First-principles data

formula & case & functional & remark & initial-state O 1s binding-energy shift (relative to its element's mean in the defect-free film) [eV] & initial-state O 1s binding-energy shift (relative to the same atom without the defect) [eV] \\
\hline
amorphous InGaZnO4 generated with a cooling rate of 270 K/ps & O atom (bonded to 2 In and 2 Zn; 3.94 Å from the defect) at interstitial H (charge +1; as a hydroxyl; nearest metals Zn at 2.3 Å, In at 2.6 Å, Ga at 2.6 Å, Zn at 2.7 Å and In at 3.0 Å) & r²SCAN & not checked against measurements; a learned potential made the glass; without the cell's charged background, about 0.2 eV higher per unit of positive charge; with the core hole its sign may differ & -0.19 & 0.07 \\